Computed values

Q: What does r2SCAN give for an In atom (bonded to 4 O at 2.03 to 2.11 Å) in reduced-density amorphous InGaZnO4 (ρ = 5.24 g cm⁻³) (sample 1, generated by quenching, no defect introduced) (remark: such values missed their lab check, which had only other elements; a learned potential made the glass)?
A: The C_Q(¹¹⁵In) is 272 MHz and the EFG tensor asymmetry is 0.56.